First-principles data

formula	system	method	remark	result
clean GaN(10-10) surface	surface Ga atom (bonded to 3 N, and to C of the adsorbate; 0.2 Å above the adsorbate-free surface's top heavy atom) beside reacted SiMe3Cl (split into C2H6ClSi (on Ga and N) and CH3 (on Ga)), at a coverage of 1.01/nm²	HSE06 ΔSCF on r2SCAN+rVV10 geometries	its lab check passed, but had no case like this; its calibration, in a metal, may not carry over; other products may be lower	binding energy Eb of the gallium 2p3/2 level with respect to the vacuum level of the surface without adsorbates (calibrated to one measured line) 1121.92 eV
clean amorphous InGaZnO4 surface	surface Ga atom (bonded to 3 O, and to N of the adsorbate; 1.0 Å below the adsorbate-free surface's top heavy atom) beside reacted Ta(NMe2)5 (split into C8H24N4Ta (on Ga and O) and C2H6N (on Ga)), at a coverage of 0.86/nm²	PBEsol ΔSCF on r2SCAN+rVV10 geometries	its lab check passed, but had no case like this; one small patch, and a learned potential made the glass; its calibration, in a metal, may not carry over; other products may be lower	binding energy Eb of the gallium 2p3/2 level with respect to the vacuum level of the surface without adsorbates (calibrated to one measured line) 1123.12 eV
bare NiAl(110)	Ga atom (bonded to 3 Cl, and to Ni of the surface) of intact adsorbed GaCl3, coverage 1.08 per nm²	RPBE ΔSCF on r2SCAN+rVV10 geometries	its lab check passed, but had no case like this; its calibration, in a metal, may not carry over; at best metastable, as a reacted form is lower	Ga 2p3/2 core-level binding energy (CLBE, Fermi-level reference, aligned to one measured peak) 1117.05 eV
bare α-Al2O3(0001)	Ga atom (in CH3Ga; bonded to C, and to 3 O of the surface) of reacted GaMe3 (split into CH3Ga (on O) and 2 × CH3 (on Al)), coverage 0.73 per nm²	PBEsol ΔSCF on r2SCAN+rVV10 geometries	its lab check passed, but had no case like this; its calibration, in a metal, may not carry over; other products may be lower	binding energy Eb of the gallium 2p3/2 level with respect to the vacuum level of the surface without adsorbates (calibrated to one measured line) 1122.76 eV
silanol-terminated SiO2 (α-cristobalite, (101) face) with 4.9 single ≡Si–OH sites per nm²	Ga atom (bonded to 3 C, and to O of the surface) of intact adsorbed GaEt3, at a coverage of 0.61/nm²	PBEsol ΔSCF on r2SCAN+rVV10 geometries	its lab check passed, but had no case like this; its calibration, in a metal, may not carry over	binding energy Eb of the gallium 2p3/2 level with respect to the vacuum level of the surface without adsorbates (calibrated to one measured line) 1121.50 eV
clean β-Ga2O3(010) surface	surface Ga atom (bonded to 3 O, and to O of the adsorbate; 0.1 Å below the adsorbate-free surface's top heavy atom) beside the adsorbed product of the step MoO2Cl2 → MoO2Cl* + Cl*, at a coverage of 0.73/nm²	r2SCAN ΔSCF on r2SCAN+rVV10 geometries	its lab check passed, but had no case like this; the surface is metastable, as it has a lower form; its calibration, in a metal, may not carry over; the product may have lower forms	binding energy Eb of the gallium 2p3/2 level with respect to the vacuum level of the surface without adsorbates (calibrated to one measured line) 1122.96 eV
bare (100)-oriented silicon surface with asymmetric dimers in a primitive (2×2) pattern	Ga atom (in C2H6Ga; bonded to 2 C, and to Si of the surface) of reacted GaMe3 (split into C2H6Ga (on Si) and CH3 (on Si)), at a coverage of 0.85/nm²	r2SCAN ΔSCF on r2SCAN+rVV10 geometries	its lab check passed, but had no case like this; its calibration, in a metal, may not carry over; other products may be lower	binding energy Eb of the gallium 2p3/2 level with respect to the vacuum level of the surface without adsorbates (calibrated to one measured line) 1122.12 eV